Within r2SCAN+rVV10, the (001) surface of InSn2Sb (I-42d) is found to have a surface energy of 0.58 J/m².
Nb₂CP MAX phase was studied in r²SCAN, where its formation enthalpy equals -0.89 eV atom⁻¹.
A neutral Te vacancy in GeSiTe3 (P-31m) (Te-rich) was studied in r2SCAN+D4, where its formation energy equals 1.40 eV.
In₅SnSb₃Te (P1, No. 1) was studied in r²SCAN, where its mass density equals 5.51 g/cm3, its formation energy ΔEcp relative to the most competing phases equals 5 meV/atom and its atomisation energy per atom equals 2.76 eV atom⁻¹.
Within r²SCAN, MnIr8As23 (Pm) is found to have a shear modulus of 85 GPa and a Young's modulus of 211 GPa.
A (103) slab of ErAsTe (Pnma, No. 62) was studied in r2SCAN+rVV10, where its surface energy equals 0.98 J/m².
Within r²SCAN, ZrVFe (Amm2, No. 38) is found to have a mass density of 6.97 g/cm3, a formation energy ΔEcp relative to the most competing phases of 11 meV/atom, an atomisation energy per atom of 5.10 eV atom⁻¹ and a total density of states (TDOS) at EF of 0.76 per eV per atom.
SrSiO3 (P-1) was studied in r2SCAN+rVV10, where its electron DOS mass equals 0.48 m_0, its m*_DOS,h equals 6.96 m_0, its closest approach in energy of the next band to the lowest conduction band in the vicinity of the CBM equals 1.22 eV, its smallest principal value of the conduction-band effective mass tensor equals 0.45 m_0, its heaviest principal electron mass equals 0.52 m_0 and its splitting between the spin-up and spin-down conduction band minima equals 0.00 eV.
Rb₂Se₃ (Cmc2₁, No. 36) was studied in r2SCAN+rVV10, where its shear modulus equals 10 GPa and its Young's modulus equals 25 GPa.
La3Ga4Ge4 (P2/m) was studied in r2SCAN+rVV10, where its mean atomic volume equals 23.2 Å3/atom.
Ca₃La₂Ag₃CrF₁₈ (P1, No. 1) was studied in r²SCAN (remark: the magnetic order is undecided), where its largest local moment equals 2.39 μ_B, its Js equals 0.10 T and its lowest energy among non-FM spin configurations, referenced to FM equals 0.0 meV per magnetic atom.
Y₂MnSe₄ (Fd3̄m, No. 227) was studied in r2SCAN+U, where its mass density equals 4.65 g/cm3 and its formation energy ΔEcp relative to the most competing phases equals 7 meV/atom.